First-principles data

perovskite SrTiO3 with 2 Na for Sr and 2 Nb for Ti in 8 formula units, one quasi-random cell, stress-free, space group Cm, pseudocubic axes a ≤ b ≤ c / LDA (remark: the same calculation in PBEsol on the r2SCAN+rVV10 structure missed its lab check; functionals give different space groups) / clamped-ion permittivity ε_∞,a 6.03 / optical dielectric constant along the b axis 6.10 / optical dielectric constant along the c axis 6.10
perovskite BaZrO3 with 1 La for Ba and 1 Na for Ba in 8 formula units, lowest arrangement found, stress-free, space group P-4m2, pseudocubic axes a ≤ b ≤ c / LDA (remark: the same calculation in PBEsol on the r2SCAN+rVV10 structure missed its lab check) / clamped-ion permittivity ε_∞,a 4.91 / optical dielectric constant along the b axis 4.91 / optical dielectric constant along the c axis 4.92
a (001) superlattice of perovskite BaTiO3 and BaZrO3, 1 and 1 cation planes in turn, stress-free, space group Pmc21, pseudocubic axes a ≤ b / LDA (remark: the same calculation in PBEsol on the r2SCAN+rVV10 structure missed its lab check) / clamped-ion permittivity ε_∞,a 5.20 / optical dielectric constant along the b axis 5.20 / optical dielectric constant along the c axis 5.45
perovskite-type SrTiO3 in which barium replaces 6 of the strontium atoms and zirconium replaces 6 of the titanium atoms in 8 formula units, one quasi-random cell, stress-free, space group Cm, pseudocubic axes a ≤ b ≤ c / PBEsol on r2SCAN+rVV10 geometries (remark: this method missed its lab check) / clamped-ion permittivity ε_∞,a 5.15 / optical dielectric constant along the b axis 5.15 / optical dielectric constant along the c axis 4.97
TiO2/SnO2 superlattice (rutile phase, (101) stacking), 1 and 3 cation planes in turn, stress-free, space group Pc, the ideal rutile cell's axes / LDA (remark: the same calculation in PBEsol on the r2SCAN+rVV10 structure missed its lab check) / clamped-ion permittivity ε_∞,a 4.85 / optical dielectric constant along the b axis 4.93 / optical dielectric constant along the c axis 5.39
Ruddlesden-Popper-type Ca5Ti4O13, stress-free, space group Cmc21, the ideal Ruddlesden-Popper cell's axes a ≤ b / PBEsol on r2SCAN+rVV10 geometries (remark: this method missed its lab check) / clamped-ion permittivity ε_∞,a 5.86 / optical dielectric constant along the b axis 5.86 / optical dielectric constant along the c axis 5.65
Ruddlesden-Popper Sr5Ti4O13 with 1 Al for Ti and 1 Nb for Ti in 2 formula units, lowest arrangement found, stress-free, space group C2, the ideal Ruddlesden-Popper cell's axes a ≤ b / PBEsol (remark: the same calculation in PBEsol on the r2SCAN+rVV10 structure missed its lab check) / clamped-ion permittivity ε_∞,a 5.50 / optical dielectric constant along the b axis 5.50 / optical dielectric constant along the c axis 5.27